Computed values

*CH$_{3}$CHCHC(CH$_{3}$)O → *CH$_{3}$CCHC(CH$_{3}$)O + *H on the Al/Ru-terminated RuAl(110) facet | harmonic transition-state theory on RPBE//rev-vdW-DF2 | log10 of the forward rate constant in s⁻¹ (200 °C): 7.6 | log10 of the forward rate constant in s⁻¹ (300 °C): 8.7 | log10 of the forward rate constant in s⁻¹ (400 °C): 9.4 | log10 of the backward rate constant in s⁻¹ (300 °C, per site at unit coverages): 8.1 | log10 of the reaction probability per collision from the gas (300 °C): -3.5
CH$_{3}$CH$_{2}$I* → C$_{2}$H$_{5}$* + I* on acac-precovered Ir(111) (3.1 acac/nm²), 1.61 nm² cell, acac: acetylacetonate | harmonic transition-state theory on r²SCAN+rVV10//rev-vdW-DF2 (remark: the same calculation in rev-vdW-DF2 missed its lab check on clean surfaces' barriers; the layer has a lower arrangement that the search missed; the layer rearranges into a higher form than its reference, and a lower one may exist; the search may have missed a lower arrangement of the layer; further bonds break past the saddle) | log10 of the forward rate constant in s⁻¹ (200 °C): 5.8 | log10 of the forward rate constant in s⁻¹ (300 °C): 6.8 | log10 of the forward rate constant in s⁻¹ (400 °C): 7.5 | log10 of the reaction probability per collision from the gas (300 °C, if the layer doesn't block it): -6.3
the reaction Cu(P(CH3)3)(Cp)* → Cu(P(CH3)3)* + (Cp)* on Al-terminated θ-CuAl2(001) precovered with 15.9 Al per nm², 1.83 nm² cell | harmonic transition-state theory on rev-vdW-DF2 (remark: this method missed its lab check on clean surfaces' barriers; an adsorbed state may be short-lived; the saddle has no imaginary mode on a rigid slab; the saddle is mainly another motion than the bond's breaking; may be too fast, as any rise to the separated fragments isn't counted) | log10 of the forward rate constant in s⁻¹ (200 °C): 10.4 | log10 of the forward rate constant in s⁻¹ (300 °C): 10.8 | log10 of the forward rate constant in s⁻¹ (400 °C): 11.0
the reaction Ru(acac)2(CO)2* → Ru(acac)(CO)2* + acac* on Ru(0001) precovered with 15.7 Zn per nm², 1.59 nm² cell, acac: acetylacetonate | harmonic transition-state theory on r²SCAN+rVV10//rev-vdW-DF2 (remark: the same calculation in rev-vdW-DF2 missed its lab check on clean surfaces' barriers; DFT didn't follow the whole path; may be too fast, as any rise to the separated fragments isn't counted) | log10 of the forward rate constant in s⁻¹ (200 °C): 3.5 | log10 of the forward rate constant in s⁻¹ (300 °C): 5.1 | log10 of the forward rate constant in s⁻¹ (400 °C): 6.2 | log10 of the reaction probability per collision from the gas (300 °C): -8.0
NH$_{3}$* → NH$_{2}$* + H* on acac-precovered Mo(321) (1.8 acac/nm²), 1.67 nm² cell, acac: acetylacetonate | harmonic transition-state theory on r²SCAN+rVV10//rev-vdW-DF2 (remark: the same calculation in rev-vdW-DF2 missed its lab check on clean surfaces' barriers; the layer has a lower arrangement that the search missed) | log10 of the forward rate constant in s⁻¹ (200 °C): 7.2 | log10 of the forward rate constant in s⁻¹ (300 °C): 8.0 | log10 of the forward rate constant in s⁻¹ (400 °C): 8.6 | log10 of the backward rate constant in s⁻¹ (300 °C, per site at unit coverages): -6.7
reaction Mo(C6H6)2* → Mo(cyclo[CCHCHCHCHCH])(C6H6)* + H* on Si-terminated tetragonal MoSi2(112) | harmonic transition-state theory on r²SCAN+rVV10//rev-vdW-DF2 (remark: the same calculation in rev-vdW-DF2 missed its lab check on barriers; the barrier may be too low, as DFT didn't follow the whole path; the barrier may be far too high, as the top wasn't joined to the reactant; no saddle, as the path falls straight to the products) | log10 of the forward rate constant in s⁻¹ (200 °C): 8.8 | log10 of the forward rate constant in s⁻¹ (300 °C): 9.5 | log10 of the forward rate constant in s⁻¹ (400 °C): 10.0 | log10 of the backward rate constant in s⁻¹ (300 °C, per site at unit coverages): -12.1
reaction Sc(N(CH3)2)3* → Sc(CH3NCH2)(N(CH3)2)2* + H* on Al/Sc-terminated Al3Sc(111) precovered with 3.4 N(CH3)2 per nm², cell cross-section 2.03 nm^2 | harmonic transition-state theory on RPBE//rev-vdW-DF2 (remark: the layer rearranges into a higher form than its reference, and a lower one may exist; an adsorbed state may be short-lived; the surface itself rearranges; may be too fast, as any rise to the separated fragments isn't counted; the reactant is unbound in this method, so this means little) | log10 of the forward rate constant in s⁻¹ (200 °C): 5.2 | log10 of the forward rate constant in s⁻¹ (300 °C): 6.4 | log10 of the forward rate constant in s⁻¹ (400 °C): 7.3
the reaction BH3* → BH2* + H* on Rh(211) precovered with 1.7 acac per nm², 1.78 nm² cell, acac: acetylacetonate | harmonic transition-state theory on rev-vdW-DF2 (remark: this method missed its lab check on clean surfaces' barriers) | log10 of the forward rate constant in s⁻¹ (200 °C): 13.0 | log10 of the forward rate constant in s⁻¹ (300 °C): 13.1 | log10 of the forward rate constant in s⁻¹ (400 °C): 13.1
the reaction Al(CH3CH(CH2)CH3)3F* → Al(CH3CH(CH2)CH3)2F* + CH3CH(CH2)CH3* on Al-terminated D023-ZrAl3(110) | harmonic transition-state theory on rev-vdW-DF2 (remark: this method missed its lab check on barriers) | log10 of the forward rate constant in s⁻¹ (200 °C): 6.1 | log10 of the forward rate constant in s⁻¹ (300 °C): 7.3 | log10 of the forward rate constant in s⁻¹ (400 °C): 8.1 | log10 of the backward rate constant in s⁻¹ (300 °C, per site at unit coverages): 4.2
reaction Co(iPr-amd)2* → Co(iPr-amd)* + iPr-amd* on Si-terminated CoSi2(111) precovered with 4.0 I per nm², 1.49 nm² cell, iPr-amd: N,N'-diisopropylacetamidinate | harmonic transition-state theory on r²SCAN+rVV10//rev-vdW-DF2 (remark: the same calculation in rev-vdW-DF2 missed its lab check on clean surfaces' barriers; a lower path may have been missed; may be too fast, as any rise to the separated fragments isn't counted; may be bound too weakly, as this method favours another spin) | log10 of the forward rate constant in s⁻¹ (200 °C): -0.2 | log10 of the forward rate constant in s⁻¹ (300 °C): 1.7 | log10 of the forward rate constant in s⁻¹ (400 °C): 3.0
Rh(CH$_{2}$CHCH$_{2}$)(CO)$_{2}$* → Rh(CO)$_{2}$* + CH$_{2}$CHCH$_{2}$* on the (110) face of RhAl, Al/Rh-terminated, with 5.9 CH$_{3}$ nm⁻² preadsorbed, cell cross-section 1.01 nm^2 | harmonic transition-state theory on optB88-vdW//rev-vdW-DF2 (remark: the same calculation in rev-vdW-DF2 missed its lab check on clean surfaces' barriers; the barrier may be too high, as the path starts above the reactants' lowest state; the layer rearranges into a higher form than its reference, and a lower one may exist; the saddle is mainly another motion than the bond's breaking; may be too fast, as any rise to the separated fragments isn't counted) | log10 of the forward rate constant in s⁻¹ (200 °C): -5.5 | log10 of the forward rate constant in s⁻¹ (300 °C): -2.2 | log10 of the forward rate constant in s⁻¹ (400 °C): 0.1 | log10 of the reaction probability per collision from the gas (300 °C, if the layer doesn't block it): -4.2